With Boltzmann transport with scattering in proportion to the density of states (r²SCAN's bands fitted to HSE06's, with spin-orbit coupling), we obtain for rhombohedral BiCuTe2 (space group R3m, no. 160) (temperature: 300, bands: hse06, doping: 20) a Seebeck coefficient with 10²⁰ electrons per cm³ at 300 K, with scattering in proportion to the density of states of 24 μV/K and a Seebeck coefficient with 10²⁰ holes per cm³ at 300 K, with scattering in proportion to the density of states of 21 μV/K. With Boltzmann transport with scattering in proportion to the density of states (r²SCAN's bands fitted to HSE06's, with spin-orbit coupling), we obtain for stannite Cu2ZnGeTe4 (temperature: 300, bands: hse06, doping: 20) a Seebeck coefficient with 10²⁰ electrons per cm³ at 300 K, with scattering in proportion to the density of states of -23 μV/K and a Seebeck coefficient with 10²⁰ holes per cm³ at 300 K, with scattering in proportion to the density of states of 40 μV/K. With Boltzmann transport with scattering in proportion to the density of states (r²SCAN's bands fitted to HSE06's, with spin-orbit coupling), we obtain for hexagonal Ba3PbO (space group P63/mmc, no. 194) (temperature: 300, bands: hse06, doping: 20) a Seebeck coefficient with 10²⁰ electrons per cm³ at 300 K, with scattering in proportion to the density of states of -38 μV/K and a Seebeck coefficient with 10²⁰ holes per cm³ at 300 K, with scattering in proportion to the density of states of 6 μV/K. With Boltzmann transport with scattering in proportion to the density of states (r²SCAN's bands fitted to HSE06's, with spin-orbit coupling), we obtain for monoclinic NiHf2S4 (space group Cm, no. 8) a Seebeck coefficient with 10²⁰ electrons per cm³ at 300 K, with scattering in proportion to the density of states of -162 μV/K and a Seebeck coefficient with 10²⁰ holes per cm³ at 300 K, with scattering in proportion to the density of states of 65 μV/K. With Boltzmann transport with scattering in proportion to the density of states (r²SCAN's bands fitted to HSE06's, with spin-orbit coupling), we obtain for orthorhombic Y2BiO2 (space group Cmce, no. 64) (temperature: 300, bands: hse06, doping: 20) a Seebeck coefficient with 10²⁰ electrons per cm³ at 300 K, with scattering in proportion to the density of states of 16 μV/K and a Seebeck coefficient with 10²⁰ holes per cm³ at 300 K, with scattering in proportion to the density of states of 23 μV/K. With Boltzmann transport with scattering in proportion to the density of states (r²SCAN's bands fitted to HSE06's, with spin-orbit coupling), we obtain for monoclinic Ag2GeTe3 (space group Cc, no. 9) a Seebeck coefficient with 10²⁰ electrons per cm³ at 300 K, with scattering in proportion to the density of states of 61 μV/K and a Seebeck coefficient with 10²⁰ holes per cm³ at 300 K, with scattering in proportion to the density of states of 46 μV/K. Calculations on Sn3Ge (space group Pna21) (temperature: 300, bands: hse06, doping: 20) with Boltzmann transport with scattering in proportion to the density of states (r²SCAN's bands fitted to HSE06's, with spin-orbit coupling) yield a Seebeck coefficient with 10²⁰ electrons per cm³ at 300 K, with scattering in proportion to the density of states of 5 μV/K and a Seebeck coefficient with 10²⁰ holes per cm³ at 300 K, with scattering in proportion to the density of states of 43 μV/K. With Boltzmann transport with scattering in proportion to the density of states (r²SCAN's bands fitted to HSE06's, with spin-orbit coupling), we obtain for trigonal Li2LaScCd2Sb4 (space group P-3m1, no. 164) (temperature: 300, bands: hse06, doping: 20) a Seebeck coefficient with 10²⁰ electrons per cm³ at 300 K, with scattering in proportion to the density of states of -85 μV/K and a Seebeck coefficient with 10²⁰ holes per cm³ at 300 K, with scattering in proportion to the density of states of 26 μV/K. Calculations on tetragonal BaSnSb2 (space group I-42d, no. 122) (temperature: 300, bands: hse06, doping: 20) with Boltzmann transport with scattering in proportion to the density of states (r²SCAN's bands fitted to HSE06's, with spin-orbit coupling) yield a Seebeck coefficient with 10²⁰ electrons per cm³ at 300 K, with scattering in proportion to the density of states of -3 μV/K and a Seebeck coefficient with 10²⁰ holes per cm³ at 300 K, with scattering in proportion to the density of states of 12 μV/K.